regular bond between Si and O near the interface of nitrided SiO2/Si(001), 0.9 Å into the amorphous SiO2 from interface 1, total charge 0, reaction: among the atoms of Si-O + H2O, a step that breaks O-H and forms Si-O and O-H | RPBE (remark: one path at one site in one model; a more direct path may be much lower; a higher saddle may be missing; the reactants have a lower arrangement; not checked against measurements) | Ea (forward) 2.09 eV
vacant O site near the junction of HfO2 with the (001) surface of Ge, 1.2 Å into the amorphous HfO2 from interface 1, the upper (001) face of Ge against HfO2, total charge +1, reaction: H in the O vacancy → the vacancy + H on a nearby anion | hybrid DFT (HSE06) (remark: one path at one site in one model; not checked against measurements) | Ea (forward) 0.32 eV
regular O atom near the interface of Al2O3 on cation-terminated In0.5Ga0.5As(001), 1.5 Å into the amorphous Al2O3 from interface 2, the lower cation-terminated (001) face of In0.5Ga0.5As against Al2O3, total charge +1, reaction: H in a bond of the channel → H on the interface's O | DFT (r2SCAN) (remark: one path at one site in one model; the bonds that change differ from those named; not checked against measurements) | Ea (forward) 0.90 eV
Si dangling-bond trap with three C back-bonds near the nitridated SiO2/4H-SiC interface on the polar faces, 0.7 Å into the 4H-SiC from interface 1, the Si face, (0001), of 4H-SiC against nitrided SiO2, total charge 0, reaction: Si• + HCl → Si-Cl + H | hybrid DFT (HSE06) (remark: one path at one site in one model; not checked against measurements) | Ea (forward) 0.25 eV | ETS − EFS 0.60 eV | reaction energy ΔEr (EFS − EIS) -0.35 eV
silicon dangling bond back-bonded to three silicon atoms near the interface of HfO2 with Si(001), 0.7 Å into the Si from interface 2, the lower (001) face of Si against HfO2, total charge 0, reaction: among the atoms of Si-H + HCl, a step that breaks Si-H, O-H and Hf-Cl and forms Si-Cl, Hf-Cl, Hf-H and H-H | hybrid DFT (HSE06) (remark: one path at one site in one model; a more direct path may be much lower; not checked against measurements) | Ea (forward) 1.60 eV | ETS − EFS 1.73 eV